Task: estimate the r2SCAN meta-GGA result for Ca2IrPdAl4 (space group Amm2, No. 38).
Answer: mean atoms-in-molecules (AIM) basin volume for Ca 14.3 Å3, mean atoms-in-molecules (AIM) basin volume for Ir 40.5 Å3, mean atoms-in-molecules (AIM) basin volume for Pd 34.0 Å3 and mean atoms-in-molecules (AIM) basin volume for Al 14.3 Å3

Task: estimate the r²SCAN+U result for BaMoO3 (space group C2221, No. 20).
Answer: B0 99 GPa

Q: What does r²SCAN+U give for FrCuNiF6 (space group Imma, No. 74)?
A: The Cu 3d PDOS per atom integrated over occupied states is 8.7, the occupied Cu 3d band center relative to the Fermi level is -4.10 eV, the Ni 3d PDOS per atom integrated over occupied states is 8.1, the occupied Ni 3d band center relative to the Fermi level is -2.02 eV, the F 2p PDOS per atom integrated over occupied states is 5.7 and the occupied F 2p band center relative to the Fermi level is -3.33 eV.

Q: What does r²SCAN+rVV10 give for RbAg3ZrSe4 (space group P-43m, No. 215)?
A: The E(VB) − E(VB−1) is 0.00 eV.

Task: estimate the r²SCAN+rVV10 result for K3Pr2HoSe6 (space group C2/m, No. 12).
Answer: electron mass parallel to the b-axis 0.48 m0, electron effective mass me* along the a direction 0.48 m0 and me* (⊥ ab) 0.73 m0

Q: What does r2SCAN meta-GGA give for Sr3Ga3Al2 (space group Pnma, No. 62)?
A: The principal component of the electric field gradient at the aluminum site is 0.54 ×10²¹ V/m², the EFG asymmetry parameter η at the Al site is 0.33, the abs(CQ) for Al is 1.90 MHz and the highest nuclear quadrupole resonance frequency of aluminum is 0.558 MHz.

Task: estimate the r2SCAN meta-GGA result for FrTaN2 (space group I-42d, No. 122).
Answer: principal component of the electric field gradient at the nitrogen site -2.23 ×10²¹ V/m², EFG asymmetry parameter η at the N site 0.01, abs(CQ) for N 1.10 MHz and highest nuclear quadrupole resonance frequency of nitrogen 0.830 MHz

Q: What does r2SCAN meta-GGA give for Y3Sc2Rh3 (space group Cmcm, No. 63)?
A: The ε1 at 633 nm is -0.18 and the imaginary part of the relative permittivity at 633 nm is 16.

Task: estimate the r2SCAN meta-GGA result for ZrTc2 (space group P63/mmc).
Answer: B0 228 GPa

Q: What does r2SCAN meta-GGA give for MnRh14Cu (space group P4/mmm, No. 123)?
A: The net magnetic moment μ is 0.09 μB per atom.

Q: What does r²SCAN+U+rVV10 give for NaTlMnBr4 (space group P21/m, No. 11)?
A: The mean Bader effective charge QB of Na is 0.89 e, the mean Bader effective charge QB of Tl is 0.72 e, the mean Bader effective charge QB of Mn is 1.28 e and the mean Bader effective charge QB of Br is -0.72 e.

Q: What does r2SCAN meta-GGA give for orthorhombic perovskite SrTcO3 (space group Pnma, No. 62)?
A: The valence-band separation Ev1 − Ev2 within the VBM spin channel is 0.00 eV.

Q: What does r2SCAN meta-GGA give for K3HgF6 (space group P21/c, No. 14)?
A: The volume is 18.3 Å3/atom.

Task: estimate the r²SCAN+U result for VP4O12 (space group P21, No. 4).
Answer: opposite-spin valence band edge below the VBM 0.70 eV and spin splitting between the conduction band edges 0.79 eV

Task: estimate the r²SCAN shifted to the HSE06 gap result for SrZn(SO4)2 (space group R-3, No. 148).
Answer: RI (long-wavelength limit) 1.68, clamped-ion dielectric permittivity ε(∞) 2.84, refractive index at 589 nm 1.70, long-wavelength birefringence 0.015, birefringence Δn at 589 nm 0.015 and Abbe no. 80

Task: estimate the r²SCAN+rVV10 result for PbTiOF4 (space group Pbcm, No. 57).
Answer: mean Bader effective charge QB of Pb 1.66 e, mean Bader effective charge QB of Ti 2.45 e, mean Bader effective charge QB of O -1.13 e and mean Bader effective charge QB of F -0.74 e

Task: estimate the r²SCAN+rVV10 shifted to the HSE06 gap result for CuMgScTe3 (space group P21/m, No. 11).
Answer: calculated absorption onset energy minus bandgap 0.57 eV, direct optical absorption onset E_onset at 10 μm⁻¹ 2.18 eV, 589 nm absorption coefficient due to k-conserving transitions 7.1 per μm and ideal PCE at 0.5 μm absorber thickness (direct transitions only) 19.0 %

Q: What does r2SCAN meta-GGA give for Y4Mg3Ir2 (space group P2/m)?
A: The density of electronic states at εF is 0.71 per eV per atom.

Q: What does r2SCAN meta-GGA give for MgHfPd3 (space group Cm, No. 8)?
A: The principal component of the electric field gradient at the magnesium site is 0.32 ×10²¹ V/m², the EFG asymmetry parameter η at the Mg site is 0.51, the abs(CQ) for Mg is 1.52 MHz, the highest nuclear quadrupole resonance frequency of magnesium is 0.436 MHz, the principal component of the electric field gradient at the hafnium site is 6.87 ×10²¹ V/m² and the EFG asymmetry parameter η at the Hf site is 0.29.

Q: What does r2SCAN meta-GGA give for NbRh4Pt4 (space group I4/mmm, No. 139)?
A: The reflectance (λ = 450 nm) is 69 %, the reflectance (λ = 550 nm) is 65 %, the reflectance (λ = 633 nm) is 66 % and the reflectance (λ = 650 nm) is 67 %.

Q: What does r2SCAN meta-GGA give for Au2NbGa (space group P4/mmm, No. 123)?
A: The ħω_p (intraband, unscreened) is 6.38 eV, the minimum Drude plasma frequency over polarization directions is 5.10 eV, the lowest plasmon frequency is 12.86 eV, the Q_LSP (−ε′/ε″) at 633 nm is 0.14, the solar absorptance of an opaque sample is 34 % and the T_vis of a 10 nm film is 19 %.

Task: estimate the r²SCAN+U+rVV10 result for KNa2CrBr6 (space group R3, No. 146).
Answer: heat of formation -1.46 eV/atom

Q: What does r2SCAN meta-GGA give for Ni2HfSi (space group P63/mmc, No. 194)?
A: The mean Bader effective charge QB of Ni is -0.85 e, the mean Bader effective charge QB of Hf is 1.75 e and the mean Bader effective charge QB of Si is -0.05 e.

Task: estimate the HSE06 hybrid DFT result for La4Te3 (space group C2/m).
Answer: calculated energy band gap 0.00 eV